DFT results

Crystal & Symmetry & System & Method & Remark & Highest phonon wavenumber at q = 0 (without LO–TO splitting) [1/cm] \\
\hline
intermetallic MoAl$_2$ & P4/mmm & +0.75% (001) biaxial strain & PET-OMat-S (machine-learned potential) & without LO-TO splitting & 370 \\
tin germanide SnGe$_3$ & P$\bar{4}$m2 & - & PET-OMAD-S (machine-learned potential) & without LO-TO splitting & 255 \\
In$_2$GaAs$_2$Sb & P$\bar{3}$m1 & under biaxial strain of -2.4% in the (0001) plane, other dimensions fixed & MACE-MPA-0 (machine-learned potential) & without LO-TO splitting & 143 \\
copper indium tin oxide CuIn$_2$SnO$_6$ & P$\bar{6}$m2 & - & MACE-MPA-0 (machine-learned potential) & without LO-TO splitting & 590 \\
germanium dichloride & - & ultrathin sheet & revPBE & without LO-TO splitting & 243 \\
InGaSb2 & P3m1 & - & GGA-PBEsol & without LO-TO splitting & 204 \\
magnesium tin antimonide MgSnSb$_2$ & Ima2 & - & MACE-MPA-0 (machine-learned potential) & without LO-TO splitting & 217 \\
PdAuSb8 & C222 & - & PET-OMAD-S (machine-learned potential) & without LO-TO splitting & 124 \\